Simulation summary

barium zinc silicide BaZn2Si2 (I4/mmm, No. 139), (100) face, 4.4 Å thick / r2SCAN+SOC / γ_surf 0.84 J/m^2
Hf2Au3 intermetallic (I4/mmm, No. 139), (110) face, 4.9 Å thick / GGA-PBEsol / γ_surf 1.48 J/m^2
ZrPo (P6_3/mmc, No. 194), (10-10) face, 9.8 Å thick / r²SCAN / γ_surf 0.55 J/m^2
Zn3S2Se (Cmc21), (110) surface, 7.6 Å film / vdW-DF2 (remark: doubtful: it includes the strain energy of another functional's geometry) / γ_surf 0.41 J/m^2
SrHfB2C2 (P-3m1, No. 164), (11-20) face, 8.9 Å thick / PET-MAD-S 1.6 (machine-learned potential) / γ_surf 0.94 J/m^2
barium arsenide Ba3As (R-3m, No. 166), (11-20) face, 4.6 Å thick / GGA-PBEsol / γ_surf 0.43 J/m^2
rhodium nickel boride Rh3NiB2 (C2/m, No. 12), (100) face, 5.5 Å thick / GGA-PBEsol / γ_surf 2.51 J/m^2
Cu2Al intermetallic (P-3m1, No. 164), (10-10) face, 10.7 Å thick / r²SCAN / γ_surf 1.75 J/m^2